Simulation summary

- NbSe2Te2W in P3m1, +0.8% biaxial strain in the (0001) plane: rev-vdW-DF2 strain energy 1.376 meV per atom, average in-plane normal stress (+ tensile, − compressive) 1.265 GPa
- GaIn4P2Sb3 in R3m, +2.4% uniaxial strain along [0001]: PBE+D3(BJ) strain energy 4.376 meV per atom, uniaxial stress (+ tensile, − compressive) 1.938 GPa
- Ge2N8SiSn3 in Pm, -1% biaxial strain in the (001) plane: PET-OMat-S (machine-learned potential) strain energy 2.096 meV per atom, average in-plane normal stress (+ tensile, − compressive) -2.349 GPa
- SiO2 in P6422, +1.6% biaxial strain in the (0001) plane, other dimensions held: PET-MAD-S 1.6 (machine-learned potential) strain energy 6.053 meV per atom, average in-plane normal stress (+ tensile, − compressive) 4.354 GPa
- B2HfV in Pmn2_1, +0.75% shear strain between [001] and [010]: PET-OMAD-S (machine-learned potential) strain energy 0.319 meV per atom, shearing stress (τ) 1.281 GPa
- rhombohedral BiFeO3 in R3c, -0.5% biaxial strain in the (0001) plane: SevenNet-l3i5 (machine-learned potential) strain energy 0.542 meV per atom, average in-plane normal stress (+ tensile, − compressive) -1.318 GPa
- CuAlTe2 in P3m1, -2% biaxial strain in the (0001) plane: GGA-PBE strain energy 6.867 meV per atom, average in-plane normal stress (+ tensile, − compressive) -2.071 GPa
- rock salt BrNa in Fm-3m, +4.5% biaxial strain in the (001) plane: GGA-PBEsol strain energy 13.83 meV per atom, average in-plane normal stress (+ tensile, − compressive) 1.665 GPa
- tetrataenite (FeNi), +2% biaxial strain in the (001) plane: PET-OMat-S (machine-learned potential) strain energy 5.396 meV per atom, average in-plane normal stress (+ tensile, − compressive) 3.705 GPa
- hexagonal WSi2 in P6222, +2.25% biaxial strain in the (10-10) plane, other dimensions held: r²SCAN strain energy 23.78 meV per atom, average in-plane normal stress (+ tensile, − compressive) 12.07 GPa
- AuCu2Sn3 in Cm, -1.5% biaxial strain in the (001) plane: MACE-MPA-0 (machine-learned potential) strain energy 2.658 meV per atom, average in-plane normal stress (+ tensile, − compressive) -1.378 GPa
- Cd2HgF6 in P-3m1, +1.5% biaxial strain in the (0001) plane: GGA-PBEsol strain energy 1.366 meV per atom, average in-plane normal stress (+ tensile, − compressive) 1.209 GPa
- ordered ZnS0.5Se0.5 in P-4m2, +2.4% uniaxial strain along [001]: PET-OMat-S (machine-learned potential) strain energy 2.033 meV per atom, uniaxial stress (+ tensile, − compressive) 1.280 GPa
- ordered Cd0.5Hg0.5S in P-4m2, -2% uniaxial strain along [110]: MACE-MPA-0 (machine-learned potential) strain energy 0.660 meV per atom, uniaxial stress (+ tensile, − compressive) -0.378 GPa
- alpha-P2Zn3, -2% biaxial strain in the (100) plane: GGA-PBEsol strain energy 7.622 meV per atom, average in-plane normal stress (+ tensile, − compressive) -3.519 GPa
- AlO3Sc in C2/m, -3% uniaxial strain along [010], other dimensions held: GGA-PBE strain energy 11.17 meV per atom, uniaxial stress (+ tensile, − compressive) -11.19 GPa
- HfNiSi2 in Pmn2_1, -0.75% uniaxial strain along [100]: MACE-MPA-0 (machine-learned potential) strain energy 0.396 meV per atom, uniaxial stress (+ tensile, − compressive) -1.251 GPa
- ordered Mg0.75Zn0.25O in Pm-3m, -0.8% biaxial strain in the (001) plane: PET-MAD-S 1.6 (machine-learned potential) strain energy 1.212 meV per atom, average in-plane normal stress (+ tensile, − compressive) -2.654 GPa
- S10Sn4Zr in P-3m1, +1.6% biaxial strain in the (0001) plane: vdW-DF strain energy 4.790 meV per atom, average in-plane normal stress (+ tensile, − compressive) 1.853 GPa
- Ga2In2Se3Te, 2D sheet, +1.5% biaxial strain in its plane: GGA-PBEsol strain energy 2.468 meV per atom, mean in-plane 2D stress (positive = tensile) 1.000 N/m
- BLaNNi in P4/nmm, +2.4% biaxial strain in the (110) plane, other dimensions held: CHGNet 0.3.0 (machine-learned potential) strain energy 10.96 meV per atom, average in-plane normal stress (+ tensile, − compressive) 4.906 GPa
- Al2AsSb in R3m, +1.6% biaxial strain in the (0001) plane, other dimensions held: PET-OMat-S+D3(BJ) (machine-learned potential) strain energy 5.939 meV per atom, average in-plane normal stress (+ tensile, − compressive) 2.235 GPa
- ordered Hf0.75Zr0.25Se2, 2D sheet, +0.75% biaxial strain in its plane: GGA-PBE strain energy 1.084 meV per atom, mean in-plane 2D stress (positive = tensile) 0.595 N/m
- NbO4W in Cmmm, +0.8% biaxial strain in the (001) plane: AM05 strain energy 2.544 meV per atom, average in-plane normal stress (+ tensile, − compressive) 4.381 GPa